At the DFT-HSE06 level, a Hf atom (bonded to 7 O at 1.96 to 2.40 Å; bonded to the added O; 0.1 Å into the amorphous SiO2 from the interface) at interstitial O (charge -2; 1.4 Å into the amorphous SiO2 from the interface) in a stack of amorphous HfO₂/amorphous SiO₂ heterostructure (remark: one small model of the interface; includes a wider rearrangement of the stack) shows an IAO partial charge on Hf in the ground state of 1.61 e.